DFT results

amorphous Ta2O5 with 4.7 OH per nm², reaction OH* + aniline → NHPh* + H2O, 1.27 nm² cell by r²SCAN+rVV10 (remark: this method missed its lab check on barriers; one patch of a glass that a learned potential made; the slab has a lower form) → ΔE‡ (from the adsorbed state) 1.36 eV, ΔETS (vs. separated reactants) -0.13 eV
WCl5 on bare alpha-Al2O3(0001), coverage 0.73 per nm², reacted: split into WCl4 (on Al and O) and Cl (on Al), 1 W-Cl bond opened by r²SCAN+rVV10 (remark: not checked against measurements; other products may be lower) → energy change on reactive adsorption of the gas-phase molecule (negative if exothermic) -3.41 eV
the reaction Br2* → 2 Br* on Si-terminated tetragonal WSi2(112) by harmonic transition-state theory on RPBE//rev-vdW-DF2 (remark: no saddle, as the path falls straight to the products; a reactant or product has no intact minimum) → log10 kb (s⁻¹ per site, unit coverages) at 300 °C -4.5
surface-hydroxylated m-HfO2(-111) (2.3 OH_t and 2.3 OH_br per nm²), C atom (in C6H15HfN2; bonded to 3 H and C; C-C 1.53 Å) of the adsorbed product of the step O-Hf(NEtMe)3* → O-Hf(NEtMe)(NMeCHMe)* + HNEtMe (earlier: Hf(NEtMe)4 binds at O-H and loses NEtMe as HNEtMe), coverage = 0.76/nm2 by HSE06 ΔSCF on r²SCAN+rVV10 geometries (remark: not checked against measurements; the product may have lower forms) → C 1s core-level shift vs. C bound to 3 H and another C in gas-phase TEMAH 0.36 eV
HfZrO4 in Pc, C on O's site, polar orthorhombic phase, Hf and Zr in alternate (001) planes, charge -1, spin 1/2, on the O site with 2 Hf and 2 Zr at a mean 2.19 Å, about C1 symmetry, nucleus: O with 2 Hf at 2.08 to 2.11 Å and 1 Zr at 2.14 Å, 4.27 Å from the atom with the most spin by r²SCAN on HSE06 geometries (remark: this charge is never the stable one; in a test radical the isotropic part was over 25% off the all-electron value) → isotropic hyperfine parameter a for ¹⁷O -10.5 MHz, anisotropic ¹⁷O hyperfine coupling constant b (A∥ = a + 2b) -3.06 MHz
the Zr adatom on Si/Zr-terminated C49 ZrSi2(001), ideal cut by r²SCAN + transition-state theory with r²SCAN vibrations (remark: this method missed its lab check on pure metals' adatoms; its lowest form is Zr on Si's site plus Si adatom; a lower path may exist; uses lower magnetic states in which it wasn't relaxed; this ideal face wouldn't be stable in equilibrium) → log10 D of the defect itself, not weighted by its concentration, in cm²/s at 300 °C along [100] -14.1, log10 of the mass-transfer surface diffusivity δs·Ds in cm^3/s along [100] at 100 °C, stoichiometric composition -53.8, log10 of the mass-transfer surface diffusivity δs·Ds in cm^3/s along [100] at 300 °C, stoichiometric composition -38.4, log10 of the mass-transfer surface diffusivity δs·Ds in cm^3/s along [100] at 400 °C, stoichiometric composition -34.2
the reaction SiH3I* → SiH3* + I* on Si-terminated NiSi2(111) by rev-vdW-DF2 (remark: not checked against measurements) → ΔE_rxn (species adsorbed separately) -1.00 eV
a-In–Ga–Zn–O with cation ratio In:Ga:Zn = 3:2:1, Ga atom (neighbours O at 1.85, 1.89, 1.91 and 2.03 Å; H at 1.67 Å; nearest metal Ga at 2.79 Å; 1.67 Å from the defect) at an O vacancy holding one H (charge -1; as H on metal; the missing O was bonded to 2 In and 2 Ga; nearest metals Ga at 2.0 Å, In at 2.1 Å, In at 2.2 Å, Ga at 2.2 Å and In at 3.5 Å) by LAK ΔSCF on r²SCAN geometries (remark: not checked against measurements; a learned potential made the glass; metals trap two of the electrons, and in HSE06 such forms are almost never as stable as charge +1; without the cell's charged background, about 0.2 eV higher per unit of positive charge) → Ga 2p XPS binding energy shift vs. the mean over Ga atoms in the defect-free film -0.46 eV
reaction AlBr2I(g) + e⁻ → AlBrI⁻(g) + Br(g) by ωB97M-V//ωB97X-D3(BJ) (remark: not checked against measurements) → thermodynamic threshold (T = 0 K) 1.45 eV
a-In–Ga–Zn–O with cation ratio In:Ga:Zn = 5:1:3, O atom (bonded to 3 In; 3.00 Å from the defect) (the lower in coupling of 2 such) at an O vacancy (charge 0; the missing O was bonded to 3 In and 1 Zn; nearest metals Zn at 1.6 Å, In at 2.0 Å, In at 2.2 Å, In at 2.4 Å and In at 3.6 Å) by LAK on r²SCAN geometries (remark: such values missed their lab check; a learned potential made the glass; it may ionize in a larger cell) → ¹⁷O quadrupole coupling C_Q (eQV_zz/h) 3.72 MHz
trigonal LiNbO3, Si_O by DD-RSH-CAM (remark: an unsure finite-size correction) → E(4+/6+) - E_VBM 4.90 eV, E_CBM - E(4+/6+) 1.39 eV
gas-phase reaction SiH3(SiMe3) → SiH3 + SiMe3 by r²SCAN-D4//PBE0-D3(BJ) → BDE at 298 K 303.3 kJ/mol